Computed values

Compound; Symmetry; System; Functional; Remark; Result
Mg3HgAl4Se10; C2, No. 5; -; HSE; -; "calculated Eg (direct) 2.87 eV; calculated SOC-corrected band gap 2.79 eV"
Ni3Pt13; Amm2, No. 38; -; r²SCAN; -; "ρ 19.24 g/cc; decomposition energy ΔEd (compound minus competing phases) 25 meV per atom; cohesive energy of the solid 5.54 eV/atom; DOS(EF) 1.11 per eV per atom"
Cs8TaMo3O16; P-1; -; r2SCAN+U; the magnetic order is undecided; "maximum on-site magnetic moment 0.62 Bohr magnetons; magnetisation μ0M 0.02 T; energetic preference for ferromagnetism over the lowest-lying alternative ordering 0.0 meV per magnetic atom"
Lu3Y3NiCuGe4(010) surface; P2/c, No. 13; -; RPBE; on (010), next to Cu and Y; "activation barrier Ea for dissociating gaseous N2 on the surface, calculated with the RPBE functional 0.07 eV; activation barrier Ea for N2(ads) dissociation calculated with the RPBE functional 1.25 eV; ETS for N2 dissociation in RPBE 0.07 eV"
TaSiAs; Pnma, No. 62; -; r²SCAN; -; ΔHf -0.5 eV/atom
Hf3Be5Tl(0001) surface; R-3m, No. 166; -; r2SCAN+rVV10; -; surface formation energy 0.8 J/m²
Li2ZnGeS4; Pmn21; -; r²SCAN; -; ΔHf -1.0 eV/atom
Cu2ZnSiSe4; I-42m, No. 121; H interstitial (H_{i}); the study of a defect in DD-RSH-CAM (with r2SCAN's lattice and size correction); -; "EC − ED (DD-RSH-CAM) 1.03 eV; DD-RSH-CAM acceptor transition level of the defect relative to the valence band maximum 1.16 eV; DD-RSH-CAM energy separation between the deepest defect level and the nearer of the VBM and CBM 1.03 eV; DD-RSH-CAM formation energy of H_i⁺ at the VBM referenced to H2 gas 1.01 eV"
BiMg2ScO6; R3, No. 146; ion: Cu, by: interstitial, directions: 1; a search for hops corrected in HSE06 (with a learned potential, which alone relaxed some or all structures); here with no correction for the supercell's size; Em (Cu_i, lowest-barrier path, HSE06) 1.63 eV
LaMoB4(010) surface; Cmmm, No. 65; -; r2SCAN+rVV10; -; work function φ 2.4 eV
La2AgCuO2Se2(121) surface; Pccm, No. 49; slab: large; the study of adsorption in HSE06 (starting from r2SCAN's structures); -; energy of adsorption of CO from the Heyd–Scuseria–Ernzerhof (HSE06) functional -0.40 eV
Ta2Co3Si2; R3m, No. 160; -; r²SCAN; -; cell volume per atom 13 Å³ per atom
K12BaY13BiS25; P1, No. 1; -; r²SCAN; -; ΔHf -2.1 eV/atom
Ba24AgIn15P32; P1, No. 1; treated as non-magnetic; HSEsol; -; ΔHf -0.9 eV/atom
KBaScWO6; P3m1; -; r²SCAN; -; total magnetic moment per atom 0.0 μB/atom
Na3Mg2SbO6(131) surface; C2/m, No. 12; -; r²SCAN; -; Ead (intact H2, r2SCAN) -0.07 eV
SrPbAl4O2(BO3)4; P-1; -; r²SCAN; -; "Wulff shape elongation 2.47; Wulff shape flatness 1.59; surface area fraction of the dominant form on the equilibrium crystal shape 47 %; weighted surface energy of the Wulff shape 0.47 J/m²; energy of formation of a 5 nm nanocrystal -2.780 eV/atom; degree of sphericity of the equilibrium crystal habit 0.75"
LaSb3S6; P21/m, No. 11; -; r2SCAN+rVV10; -; cell volume per atom 26 Å³ per atom
Fe3RhPtGa; Imm2, No. 44; -; r²SCAN; -; cell volume per atom 13 Å³ per atom
Ti3N2S3; Cmcm, No. 63; -; HSE; -; "calculated Eg (direct) 2.22 eV; ρ 2.45 g/cc; decomposition energy ΔEd (compound minus competing phases) 255 meV per atom"
LaMoO4Cl; P21/c, No. 14; -; r²SCAN; -; "G-modulus 32 GPa; modulus of elasticity 83 GPa"
Li2Ni4GeSi(001) surface; Pmmn, No. 59; -; r²SCAN; -; Ead (intact CO2, r2SCAN) -0.62 eV
NaBiS2; C2/m; -; HSE06 with spin-orbit coupling; -; "ΔEg (smallest vertical gap minus band gap, HSE06 with SOC) 0.05 eV; HSE06 energy gap without minus with spin-orbit interaction 0.81 eV"
NaGeO(OH)3; R-3; -; r2SCAN+rVV10; -; bulk elastic modulus 46 GPa
CsAl3Sb2Te2; C2/c; -; r2SCAN+rVV10; with spin-orbit coupling; decomposition energy ΔEd (compound minus competing phases) 41 meV per atom
BaHgTe2; I4/mcm, No. 140; -; r2SCAN+rVV10; -; total magnetic moment per atom 0.0 μB/atom
CeIn(BO3)2; R-3; (10-17) surface; r²SCAN; may be polar; surface formation energy 0.9 J/m²
ordered W0.5Mo0.5O3; P1, No. 1; -; r²SCAN; -; "ρ 5.19 g/cc; decomposition energy ΔEd (compound minus competing phases) 8 meV per atom; cohesive energy of the solid 6.01 eV/atom"
Li2CdS2; Pna21, No. 33; -; r2SCAN+rVV10; -; total magnetic moment per atom 0.0 μB/atom
Cs8BaNi5Te10; Cm, No. 8; -; HSE; -; calculated SOC-corrected band gap 1.41 eV
WRh4Zn3(100) surface; P4/mmm, No. 123; -; r²SCAN; on the RhZn side of (100), with the saddle 0.60 eV below the gas; ΔE‡_diss from H2(g) (r²SCAN) 0 eV
CoNi3GaGe3; Pmn21, No. 31; -; r²SCAN; -; "ρ 8.25 g/cc; decomposition energy ΔEd (compound minus competing phases) 40 meV per atom; cohesive energy of the solid 4.36 eV/atom; DOS(EF) 0.26 per eV per atom"